DFT results

Task: estimate the HSE06 ΔSCF on r2SCAN geometries result for N replacing Se neighboring P replacing Se (NSe–PSe) in 2H-WSe₂ (2H polytype, at the measured lattice, charge 0, atom: P with 3 W at 2.40 to 2.43 Å, part of the defect) (remark: such values missed their lab check, which had only other elements).
Answer: P 2p BE shift referenced to the phosphorus-on-selenium defect with charge -1 0.45 eV

Q: What does HSE06 ΔSCF on r2SCAN geometries give for C on Si's site next to P on Si's site in 4H-SiC (P63mc) (4H polytype, charge +1, on the Si site with 4 C at 1.88 to 1.89 Å, atom: P with 4 C at 1.81 to 1.87 Å, part of the defect) (remark: such values missed their lab check, which had only other elements)?
A: The P 2p BE shift referenced to the phosphorus-on-silicon defect with charge +1 is -0.03 eV.

Task: estimate the r2SCAN ΔSCF on HSE06 geometries result for a P atom (bonded to 4 Ga at 2.36 to 2.37 Å; 6.8 Å into the GaP from the interface) in a stack of fully strained GaP on Si(001) (remark: atoms' shifts narrowly missed their lab check; one small model of the interface).
Answer: core-level shift (CLS) of P 2p from its mean binding energy at interior sites of the GaP 0.00 eV

Q: What does PBEsol ΔSCF on r2SCAN geometries give for P replacing N (PN) in β-Si₃N₄ (P6₃/m) (charge +2, on the N site with 3 Si at 1.73 Å, atom: P with 1 N at 1.85 Å and 3 Si at 2.19 Å, part of the defect) (remark: such values missed their lab check, which had only other elements)?
A: The P 2p BE shift referenced to the phosphorus-on-silicon defect with charge +1 is -2.76 eV.